Computed values

We ran r2SCAN on an O atom (bonded to 2 In and 1 Zn; 3.21 Å from the defect) at an O vacancy (charge 0; the missing O was bonded to 1 In, 1 Ga and 1 Zn; nearest metals In at 1.8 Å, Zn at 1.9 Å, Ga at 2.3 Å, In at 2.9 Å and In at 3.5 Å) in InGaZnO4 in the amorphous phase (remark: not checked against measurements; a learned potential made the glass; with the core hole its sign may differ) and found that its ΔEB(O 1s, initial state) with respect to the pristine-film O average is -0.52 eV and its ΔEB(O 1s, initial state) with respect to the same site in the defect-free cell is 0.03 eV.